Simulation summary

IrAl film growth on IrAl(110) (Al/Ir termination) from IrCl(CO)₃–Al(N(CH₃)₂)3–H₂ thermal ALD cycles, doses: 10 Pa for 2 s then 100 Pa for 10 s then 100 Pa for 10 s, with 5 s purges by a mean-field microkinetic model on optB88-vdW//rev-vdW-DF2 (worse than guessing on published processes) (remark: this model missed its lab check; growth from the precursor alone may be false; the model has no sink for the precursor's carbon, so any that stays limits growth; saturation is unsure, as dense layers rebuild the surface; self-limited growth, off the film's composition, with solid C favoured) → net Al GPC at 200 °C 3.6 atoms/nm², net Ir GPC at 200 °C 13 atoms/nm²
diamond cubic silicon [Fd3̄m, #227], sulfur–vacancy pair (v_Si–S_Si), charge -1, spin 1/2, about Cs symmetry, nucleus: Si with 3 Si at 2.36 to 2.43 Å, with the most spin, mean of 2 alike by PBEsol on HSE06 geometries (remark: not a gapped ground state in this method; sensitive to the k-mesh) → Voronoi atomic spin population ρ 0.097 electrons
silicon adatom on the C49 ZrSi₂(001) face terminated by both silicon and zirconium, without surface reconstruction by PBEsol + transition-state theory with r2SCAN vibrations (remark: the same calculation in r2SCAN missed its lab check on pure metals' adatoms; a lower path may exist; this ideal face wouldn't be stable in equilibrium) → base-10 logarithm of the defect diffusion coefficient (cm²/s) across [100] at 300 °C -17.3
gaseous Ir(Me-amd), name: (N,N'-dimethylacetamidinato)iridium by ωB97M-V//ωB97X-D3(BJ) → Ir 5d weight in the excess-electron MO of the rearranged anion 77 %, N 2p weight in the excess-electron MO of the rearranged anion 17 %, excess-electron orbital RMS radius, rearranged anion 1.6 Å
the reaction Ti(N(CH3)2)2(CH3)Cl* + H* → Ti(N(CH3)2)2Cl* + CH4* on Al-terminated γ-TiAl(110) by optB88-vdW//rev-vdW-DF2 (remark: the same calculation in rev-vdW-DF2 missed its lab check) → reaction barrier referenced to the separately adsorbed reactants 1.29 eV
gas-phase dissociation InH2(OMe)⁺ → InH(OMe)⁺ + H by ωB97M-V//ωB97X-D3(BJ) (remark: not checked against measurements) → E_diss at 0 K 1.22 eV
an adlayer of (CH3)3CN on Si-terminated tetragonal MoSi2(112), 1.65 nm² cell by rev-vdW-DF2 → electron work function at a surface coverage of 0.6 nm⁻² 4.16 eV, average QTAIM (Bader) charge per adsorbate at 0.6 nm⁻² -1.42 e, electron work function at a surface coverage of 1.2 nm⁻² 3.87 eV, average QTAIM (Bader) charge per adsorbate at 1.2 nm⁻² -1.44 e, electron work function at a surface coverage of 1.8 nm⁻² 3.58 eV, average QTAIM (Bader) charge per adsorbate at 1.8 nm⁻² -1.45 e
C6* chain formation from the C6* ring on silicon-terminated Mo₃Si(110), chain-C6: a chain of bare carbon atoms, ring-C6: a ring of bare carbon atoms by rev-vdW-DF2 → d(C–C) at the saddle point for the bond being cleaved 2.03 Å, imaginary frequency of the transition state (magnitude, rigid slab) 465 cm^-1, transition-state net Bader charge of the adsorbate -3.17 e, ZPE(TS) − ZPE(reactant state) -0.06 eV